First-principles data

Formula  Symmetry  Case  Theory  Remark  Highest-frequency Γ mode without LO–TO splitting [cm⁻¹]
tetragonal Fe2P2U  P4/nmm  +1.5% (001) biaxial strain, out-of-plane dimension fixed  MACE-MPA-0 (machine-learned potential)  without LO-TO splitting  341
lead tin mercury selenide Pb$_2$SnHg$_2$Se$_5$  R3m, no. 160  -  SevenNet-l3i5 (machine-learned potential)  without LO-TO splitting  150
indium aluminum oxide In$_6$Al$_2$O  Fm$\bar{3}$m, no. 225  -  r²SCAN  without LO-TO splitting  195
lead niobium zirconium oxide Pb$_3$Nb$_2$ZrO$_9$  P$\bar{3}$m1, no. 164  -  MACE-MPA-0 (machine-learned potential)  without LO-TO splitting  595
intermetallic Ti$_5$Rh$_4$Pt  P4/mmm, no. 123  -  GGA-PBEsol  without LO-TO splitting  289
KHSe  P2$_1$/m, no. 11  -  GGA-PBEsol  without LO-TO splitting  2228
intermetallic Cr$_2$Ir  Cmcm, no. 63  -  MACE-MPA-0 (machine-learned potential)  without LO-TO splitting  221
cesium gold bromide CsAu$_2$Br$_3$  Cmcm, no. 63  -  GGA-PBEsol  without LO-TO splitting  201
BiBr$_2$I  C2/m, no. 12  -  rev-vdW-DF2  without LO-TO splitting  155
intermetallic VRh  Pmma, no. 51  -  PET-OMAD-S (machine-learned potential)  without LO-TO splitting  262
Pu  Fddd  +3.6% biaxial strain in the (010) plane  r²SCAN  doubtful; without LO-TO splitting  178
C$_{18}$H$_{10}$Cl$_2$O$_2$S$_2$  P$\bar{1}$, no. 2  -3.6% [100] uniaxial strain  rVV10  without LO-TO splitting  3132
Pb4SSe3  Cmmm  -  PET-OMAD-S (machine-learned potential)  without LO-TO splitting  166
Al$_4$SiO$_8$  C2/m, no. 12  -  MACE-MPA-0 (machine-learned potential)  without LO-TO splitting  897
Ag3Cu  Pmmn  -  MACE-MPA-0 (machine-learned potential)  without LO-TO splitting  163
Ru2NiAl  Fm-3m  -  GGA-PBEsol  without LO-TO splitting  350
scandium zirconium titanium oxide Sc$_6$ZrTiO$_2$  Cm, no. 8  -  MACE-MPA-0 (machine-learned potential)  without LO-TO splitting  456
C3S (Ca$_3$SiO$_5$)  I4/mcm, no. 140  -  rigid-ion Morse (force field)  without LO-TO splitting  949
HfV3Al2C2  P3m1  -  PET-OMAD-S (machine-learned potential)  without LO-TO splitting  700
intermetallic Ti$_2$WCo$_6$Ni$_3$  R3m, no. 160  -  GGA-PBEsol  without LO-TO splitting  310
PdNiCuSb  Pmmm  -  N12  without LO-TO splitting  217
intermetallic UCr$_2$  Fd$\bar{3}$m, no. 227  -  PET-OMat-S (machine-learned potential)  without LO-TO splitting  356
gamma-Cu$_9$In$_4$  -  under an applied pressure of 7.5 GPa  r²SCAN  without LO-TO splitting  257
C$_2$H$_3$P  Cmc2$_1$, no. 36  under an applied pressure of 3 GPa  HSE06+D3  without LO-TO splitting  3081
intermetallic FePd$_4$Mn$_4$  C2/m, no. 12  -  GGA-PBEsol  not the ground state; without LO-TO splitting  249
intermetallic BaYPd$_4$  F$\bar{4}$3m, no. 216  -  PET-OMAD-S (machine-learned potential)  without LO-TO splitting  230
Sb2SSeTe  C2/m, monoclinic  -  r2SCAN+D3(BJ)  without LO-TO splitting  220
intermetallic Pt$_2$Al$_3$  P$\bar{3}$m1, no. 164  +2.4% [0001] uniaxial strain  PET-OMat-S (machine-learned potential)  without LO-TO splitting  323
NaReF6  Fm-3m  -  SevenNet-0 (machine-learned potential)  without LO-TO splitting  634
intermetallic LaNiRhSn$_2$  P4/nmm, no. 129  -  PET-OMat-S (machine-learned potential)  without LO-TO splitting  224
ScGa2Al2  I4/mmm  -  SevenNet-l3i5 (machine-learned potential)  without LO-TO splitting  285
lithium calcium silver phosphide LiCa$_2$AgP$_2$  P$\bar{6}$m2, no. 187  -  AM05  without LO-TO splitting  448